Ni₃CoGeSi₃ (Pm, #6) / DFT-r2SCAN (remark: doubtful: it includes the strain energy of another functional's geometry) / mixing energy relative to Ni₄GeSi₃ and Co₄GeSi₃ in the Pm structure: -10 meV atom⁻¹